Formula & Symmetry & System & Method & Remark & Result \\
\hline
TaGa3 & I4/mmm & r2SCAN structure & DFT-PBEsol & - & ballistic conductance per unit area across the (001) plane 0.224 ×10¹⁵ S/m²; ballistic conductance per unit area across the (100) plane 0.204 ×10¹⁵ S/m²; ballistic conductance per unit area across the (110) plane 0.198 ×10¹⁵ S/m²; ballistic conductance per unit area across the (101) plane 0.211 ×10¹⁵ S/m²; ballistic conductance per unit area across the (111) plane 0.204 ×10¹⁵ S/m² \\
alpha-alumina & R-3c, no. 167 & (Ga(Al)–O(i)) defect complex, q = 0 & DFT (r2SCAN) & such values missed their lab check & O 1s binding energy shift relative to defect-free bulk in the initial-state approximation (single atom 3.6 Å from the defect centre) -0.11 eV; O 1s binding energy shift relative to defect-free bulk in the initial-state approximation (single atom 4.6 Å from the defect centre) 0.15 eV \\